DFT results

When Bi2SeTe2 (R3m) is calculated with PET-OMAD-S+D3(BJ) (machine-learned potential), the Voigt–Reuss–Hill shear modulus is 23.71 GPa, the isotropic Young's modulus in the Voigt–Reuss–Hill (VRH) scheme is 60.90 GPa, the second-order elastic constant C11 is 76.07 GPa, the second-order elastic constant C12 is 24.84 GPa, the second-order elastic constant C13 is 38.27 GPa and the second-order elastic constant C33 is 68.82 GPa.